DFT results

formula & symmetry & functional & second-order elastic constant C$_{13}$ [GPa] & second-order elastic constant C$_{33}$ [GPa] & second-order elastic constant C$_{44}$ [GPa] & Hill-averaged Poisson ratio & aggregate compressional wave velocity V$_{P}$ [km s⁻¹] & transverse acoustic velocity v$_{T}$ in polycrystalline form [km s⁻¹] \\
\hline
NbRh$_{2}$Co & P4/mmm, no. 123 & HSE06 & 198.1 & 455.0 & 187.2 & 0.256 & 6.661 & 3.814 \\
L11 PtCu & - & LDA & 156.8 & 389.9 & 64.46 & 0.333 & 4.813 & 2.410 \\